- In-Zn-O in the amorphous phase (In:Zn at. ratio 1:3), Zn atom (bonded to 4 O; 3.60 Å from the defect) at interstitial H (charge +1; as a hydroxyl; nearest metals Zn at 2.4 Å, Zn at 2.5 Å, In at 2.6 Å, In at 2.7 Å and In at 2.7 Å): LAK on r²SCAN geometries (remark: such values missed their lab check; a learned potential made the glass) ⁶⁷Zn quadrupolar coupling constant C_Q 20.3 MHz
- bare Ru(0001), band of the up-and-down vibration of H bonded to three Ru (one mode per cell) at the reacting site after the step OMe* → H2C=O* + H* (earlier: OMe is adsorbed alone), 1.0 nm² cell: r²SCAN+rVV10 (remark: not checked against measurements; the product may have lower forms) infrared intensity I$_{⊥}$ (per cell, field perpendicular to the surface plane) 0.1 km/mol
- HCl(ads) → Cl(ads) + H(ads) on PtSi(011) (Si termination, axes b < a < c) with 7.6 Pt nm⁻² preadsorbed, slab area 1.58 × 10⁻¹⁴ cm² per cell: optB88-vdW//rev-vdW-DF2 (remark: the same calculation in rev-vdW-DF2 missed its lab check on clean surfaces' barriers; the layer has a lower arrangement that the search missed; the saddle has no imaginary mode on a rigid slab) apparent activation barrier, referenced to the gas-phase reactant -0.39 eV
- α-cristobalite SiO2(101) with 2.4 OSiMe3 and 2.4 OH per nm², reaction O-H* + AlMe3 → O-AlMe2* + CH4 (first ligand exchange), 1.63 nm² cell: r²SCAN+rVV10 (remark: not checked against measurements) energy of adsorption of the unreacted species (exothermic taken as negative) -1.00 eV, E(separated products) − E(separated reactants) -2.19 eV, reaction energy from isolated reactants to adsorbed products (before desorption) -2.02 eV
- SiH$_{3}$SiH$_{2}$ on Si-precovered (13.7 nm⁻²), Si-terminated NbSi$_{2}$(10$\bar{1}$2), slab area 1.53 × 10⁻¹⁴ cm² per cell: rev-vdW-DF2 (remark: this method missed its lab check on clean surfaces; an adsorbed state may be short-lived; the layer has a lower arrangement that the search missed; the clean surface was searched harder than the layer) adsorption energy relative to that on the clean surface (positive = destabilized) 0.62 eV
- aqueous conversion of [V(C2H4O2)(OH)(H2O)4]²⁺ (octahedral, triplet, ligand bound by 1 carboxyl O, protonated at carboxyl O) to [V(C2H3O2)(H2O)5]²⁺ (octahedral, triplet, ligand bound by 1 carboxyl O), balanced by liquid water; ligand, in any protonation state: acetate: ωB97M-V/SMD//B3LYP-D4 with no outer waters (remark: not checked against measurements) standard Gibbs free energy change at 25 °C 5.7 kJ/mol
- (110) face of tungsten, initially clean, with 14.2 F per nm² added, one impact of a neutral 15 eV Ar atom, incident along the normal, aimed at a point 0.1 Å from the middle of the widest gap between the top atoms, on a line that passes 1.92 Å from F 1.6 Å above the top and 1.74 Å from F 1.2 Å above the top, slab at 0 K: r²SCAN+rVV10 on r²SCAN geometries (remark: not checked against measurements; one trajectory, not a mean) residual energy change ΔE (relaxed slab and departed species at rest minus unperturbed slab and free projectile) 0.60 eV
- In-Zn-O in the amorphous phase (In:Zn at. ratio 1:5), O atom (bonded to 4 Zn at 1.99 to 2.06 Å), quenched sample no. 6, free of defects: r²SCAN with semicore states (remark: such values missed their lab check; a learned potential made the glass) NQCC C_Q for ¹⁷O -3.23 MHz
- aqueous [TiO(H3SiO4)2(OH)2]²⁻, distorted square pyramidal, singlet, ligand bound by 2 O, protonated at O ×6; ligand, in any protonation state: silicate: ωB97M-V/SMD//B3LYP-D4 with no outer waters highest occupied molecular orbital (HOMO) energy -9.876 eV, orbital energy of the possibly diffuse LUMO 0.629 eV, solvation energy from a continuum solvent model -801.7 kJ/mol, electric dipole moment with respect to the center of mass 7.93 D
- three-coordinate Ge site (all three neighbors Si) close to the interface in SiO$_{2}$-covered unstrained Si$_{0.75}$Ge$_{0.25}$(001), 0.5 Å into the Si0.75Ge0.25 from interface 2, total charge 0, reaction: Ge• + HF → Ge-F + H: HISS (remark: one path at one site in one model; the released atom ends up bonded, not free; not checked against measurements) energy of the reaction-path starting point relative to the neutral dangling bond and HF at infinite separation 0.00 eV, ΔE$_{TS}$ vs. DB⁰ + HF(g) 1.46 eV
- cubic Rh-Al compound RhAl in Pm$\bar{3}$m, Nb diffusing by the vacancy mechanism, substituting for Rh, as a complex with a vacant Rh site: PBEsol on r²SCAN geometries (remark: not checked against measurements; an upper bound; activation energies built on it missed their lab check) barrier to long-range 3D migration 3.56 eV, peak energy of the highest impurity–vacancy exchange step, measured from the most strongly bound impurity–vacancy pair 2.65 eV
- bixbyite-structure In$_{2}$O$_{3}$(111) surface hydroxylated with 3.4 bridge-bonded OH per nm², reaction O-InMe2* + O3 → O-InMe(OOOMe)* (oxidant's insertion; following O-H* + InMe3 → O-InMe2* + CH4; the grafted In is bonded to one O and one OH of the surface), slab model with a 1.78 nm² lateral cell: transition-state theory on r²SCAN+rVV10 (remark: not checked against measurements; a barrierless path may exist; one determinant describes ozone poorly; the saddle may be that of another motion; the surface has already gained unpaired spins) log k (base 10, s⁻¹) referenced to the adsorbed state, T = 100 °C 10.3, log k (base 10, s⁻¹) referenced to the adsorbed state, T = 200 °C 10.8, log k (base 10, s⁻¹) referenced to the adsorbed state, T = 300 °C 11.1, log k (base 10, s⁻¹) referenced to the adsorbed state, T = 400 °C 11.3